tetragonal Rh₃NiZn₄ (P4/mmm, No. 123), gold incorporated on the rhodium sublattice (8-fold site), substituted fraction x = 1/12; BLYP (remark: doubtful: it includes the strain energy of another functional's geometry); substitution energy: 0.04 eV
inverse spinel NiCo₂O₄ (Imma, No. 74), manganese incorporated on the cobalt sublattice (6-fold site), substituted fraction x = 1/8; DFT (PBEsol) (remark: doubtful); substitution energy: -1.39 eV
tetragonal Ga₄AlAs₅ (I4̄m2, No. 119), germanium incorporated on the arsenic sublattice (site 1 of 3), substituted fraction x = 1/15; PBEsol+D3(BJ) (remark: doubtful: it includes the strain energy of another functional's geometry); substitution energy: 1.47 eV
TiFeIrGa (F-43m), Pt substituting for Ir, 1 in 8; DFT-LDA (remark: doubtful: it includes the strain energy of another functional's geometry); substitution energy: 0.46 eV
B2 PdCu (Pm3̄m, No. 221), titanium incorporated on the palladium sublattice, substituted fraction x = 1/16; HSE06 hybrid DFT; substitution energy: -0.71 eV
tetragonal WFe₂Ni (P4/mmm, No. 123), manganese incorporated on the iron sublattice, substituted fraction x = 1/16; r²SCAN+rVV10 (remark: doubtful: it includes the strain energy of another functional's geometry); substitution energy: -0.32 eV
Ti3Ta3Ge4 (C2), Si substituting for Ge (site 2 of 3), 1 in 12; r2SCAN meta-GGA; substitution energy: -0.49 eV
tetragonal FeSi₂ (P4/mmm, No. 123), zirconium incorporated on the iron sublattice, substituted fraction x = 1/8; AM05 (remark: doubtful: it includes the strain energy of another functional's geometry); substitution energy: 3.52 eV
corundum-type In₂O₃, strontium incorporated on the indium sublattice, substituted fraction x = 1/16; HSE06 hybrid DFT (remark: doubtful: it includes the strain energy of another functional's geometry); substitution energy: 0.69 eV
rhombohedral YTaN₂ (R3̄m, No. 166), lutetium incorporated on the yttrium sublattice, substituted fraction x = 1/7; r²SCAN+rVV10; substitution energy: -0.14 eV
TiTaC (R3m), Hf substituting for Ta (site 1 of 2), 1 in 8; PET-OMat-S (machine-learned potential); substitution energy: -0.04 eV
pyrite-type RuO₂, tungsten incorporated on the ruthenium sublattice, substituted fraction x = 1/8; PET-MAD-S 1.6 (machine-learned potential); substitution energy: -2.76 eV
chalcopyrite CuGaTe₂, germanium incorporated on the gallium sublattice, substituted fraction x = 1/8; r2SCAN meta-GGA; substitution energy: 1.49 eV
tetragonal LaZrGe (I4/mmm, No. 139), bismuth incorporated on the germanium sublattice, substituted fraction x = 1/10; HSE06 hybrid DFT (remark: doubtful: it includes the strain energy of another functional's geometry); substitution energy: 0.09 eV
rhombohedral FeZnSn₂O₆ (R3, No. 146), gallium incorporated on the iron sublattice, substituted fraction x = 1/4; r²SCAN+rVV10 (remark: doubtful: the cells may differ in a second way, such as a distortion that only some of them made, so their differences needn't come from the stated change); substitution energy: -1.11 eV
Yb3Si5 (P31m), Ge substituting for Si (3-fold site), 1 in 15; DFT (PBEsol); substitution energy: 0.08 eV
tetragonal MnAl (P4/mmm, No. 123), zirconium incorporated on the manganese sublattice, substituted fraction x = 1/16; HSE06 hybrid DFT (remark: doubtful); substitution energy: -0.68 eV
rhombohedral Pb₂TiSnO₆ (R3, No. 146), bismuth incorporated on the lead sublattice (site 2 of 2), substituted fraction x = 1/8; DFT (PBEsol); substitution energy: 1.44 eV
monoclinic HfGe₂ (C2/c, No. 15), tin incorporated on the germanium sublattice (8-fold site), substituted fraction x = 1/20; r2SCAN meta-GGA; substitution energy: 0.57 eV
tetragonal Pt₅Pd (P4/mmm, No. 123), iron incorporated on the palladium sublattice, substituted fraction x = 1/4; HSE06 hybrid DFT (remark: doubtful: the cells may be in different spin or electronic states, so their differences needn't come from the stated change); substitution energy: -2.58 eV
trigonal InGa₅S₆ (P3m1, No. 156), cadmium incorporated on the indium sublattice, substituted fraction x = 1/4; rVV10 (remark: doubtful); substitution energy: 1.07 eV
monoclinic Sn₃Ge₃Se₄Te₂ (Cm, No. 8), arsenic incorporated on the tellurium sublattice (next to 4 Ge and 2 Sn), substituted fraction x = 1/6; HSE06 hybrid DFT (remark: doubtful: it includes the strain energy of another functional's geometry); substitution energy: 0.58 eV
monoclinic Pb₄S₃Te (Pm, No. 6), bismuth incorporated on the lead sublattice (site 1 of 4), substituted fraction x = 1/16; WC (remark: doubtful: it includes the strain energy of another functional's geometry); substitution energy: 0.68 eV
rhombohedral HgIn₄P₄S (R3m, No. 160), gallium incorporated on the indium sublattice (site 2 of 4), substituted fraction x = 1/16; PET-OMAD-S (machine-learned potential); substitution energy: -0.27 eV